Relaxed structures from a DFT study of Ni on Ti's site in SrTiO3 (I4/mcm)

They can include metastable forms, forms that only their symmetry keeps from distorting, and reference structures, such as a clean host or a free molecule. Many lattices were held, and may come from another functional. Learned potentials proposed many of the starting structures, and made any amorphous part.

A supercell with the defect (1 Ni, 78 O, 26 Sr and 25 Ti atoms, charge -2, net moment 2 μB), relaxed in HSE06:
130
Lattice="11.0356 -5.5178 0 8.2767 8.2767 3.913 -2.7588 2.759 11.7386" pbc="T T T"
Ni 0 0 0.001
Sr 11.044 -2.782 1.946
O 8.284 -2.727 1.948
Sr 2.74 -0.003 1.939
O 5.482 -0.009 1.961
Sr 8.28 -0.008 1.962
O 11.016 -0.012 1.952
O 2.785 2.791 1.965
Sr 5.522 2.761 1.954
O 9.549 -4.243 3.931
Ti 8.274 -2.757 3.947
O 4.237 -1.491 3.946
O 9.759 -1.486 3.919
O 6.985 -1.282 3.905
O 12.508 -1.293 3.91
Ti 5.517 0.013 3.916
Ti 11.026 0.011 3.914
O 15.058 1.245 3.922
O 4.023 1.262 3.915
O 9.55 1.254 3.921
O 1.275 1.467 3.916
O 6.792 1.464 3.89
O 12.311 1.471 3.88
Ti 2.783 2.79 3.909
Ti 8.275 2.783 3.904
Ti 13.774 2.789 3.906
O 15.27 4.034 3.933
O 7 4.207 3.919
O 12.539 4.209 3.918
Ti 5.532 5.584 3.903
Ti 10.992 5.558 3.886
O 9.603 6.727 3.924
O 6.738 6.94 3.897
O 4.224 4.002 3.954
O 9.768 3.999 3.951
O 8.256 -2.763 5.835
Sr 8.274 5.551 5.85
Sr 11.034 -2.755 5.864
Sr 2.758 0.008 5.863
O 5.528 0.029 5.864
Sr 8.265 -0.002 5.876
O 11.066 0.017 5.86
Sr 13.794 0.007 5.867
O 2.73 2.743 5.883
O 8.254 2.733 5.878
O 13.788 2.729 5.87
Sr 5.524 2.769 5.869
Sr 11.038 2.762 5.869
Sr 16.576 2.772 5.859
O 5.531 5.506 5.892
O 11.076 5.511 5.891
Sr 13.799 5.523 5.867
O 8.258 8.25 5.952
O 6.796 -1.459 7.805
O 9.573 -1.265 7.773
Ti 5.515 -0.004 7.839
Ti 11.023 -0.011 7.829
O 12.524 1.283 7.837
O 4.232 1.488 7.818
O 9.759 1.481 7.818
O 15.282 1.472 7.827
Ti 2.765 2.767 7.822
Ti 8.276 2.762 7.82
Ti 13.786 2.758 7.821
O 1.278 4.042 7.831
O 6.8 4.033 7.841
O 12.326 4.026 7.839
O 4.033 4.231 7.821
O 9.56 4.23 7.802
O 15.078 4.233 7.785
Ti 5.529 5.536 7.813
Ti 11.038 5.529 7.806
Ti 8.288 8.301 7.768
Ti 8.263 -2.777 7.884
O 1.479 1.281 7.871
O 6.998 1.284 7.857
O 6.985 6.779 7.881
O 9.763 6.974 7.85
O 8.301 -2.734 9.702
Sr 2.758 -0.002 9.783
O 5.48 0.004 9.766
Sr 8.281 -0.031 9.8
O 11.027 0.008 9.767
Sr -0.023 2.751 9.791
O 2.768 2.785 9.789
Sr 5.517 2.757 9.781
O 8.305 2.782 9.784
Sr 11.03 2.75 9.78
O 13.828 2.772 9.776
Sr 2.758 5.514 9.783
O 5.492 5.498 9.8
Sr 8.288 5.52 9.775
O 11.029 5.485 9.795
Sr 13.798 5.512 9.787
Sr 5.518 8.279 9.786
O 8.302 8.276 9.82
O 6.952 -1.21 11.73
Ti 11.021 -0.064 11.74
O 4.017 1.307 11.739
O 9.558 1.309 11.741
O 1.285 1.481 11.724
O 6.788 1.517 11.707
O 12.334 1.514 11.704
Ti 2.782 2.733 11.737
Ti 8.28 2.741 11.737
Ti 13.768 2.735 11.734
O 15.282 4.049 11.741
O 1.499 4.271 11.736
O 7.007 4.26 11.738
O 12.535 4.252 11.744
Ti 5.527 5.513 11.727
Ti 11.034 5.512 11.728
O 4.051 6.808 11.749
O 6.799 7 11.738
O 12.32 7.005 11.712
Ti 8.28 8.283 11.702
O 7.009 9.755 11.723
O 9.818 -1.424 11.76
Ti 5.565 -0.037 11.761
O 4.245 4.045 11.778
O 9.764 4.051 11.769
O 9.573 6.796 11.751
O 13.774 2.725 13.694
Sr 11.033 2.76 13.693
O 5.541 5.527 13.709
Sr 8.275 5.527 13.686
O 11.074 5.524 13.699
Sr 13.815 5.525 13.71
O 8.273 8.241 13.709
Sr 5.509 8.304 13.702
